First-principles data

1. KAsF6 in R-3: r²SCAN B0 21 GPa
2. AlNi2Si3 in No. 224: r²SCAN B0 166 GPa
3. Sc6Cu23 in Fm-3m: r²SCAN B0 125 GPa
4. CrN2Sr in No. 14: r²SCAN density 4.69 g/cm^3, energy above the convex hull of competing phases 82 meV/atom, E_coh 4.67 eV/atom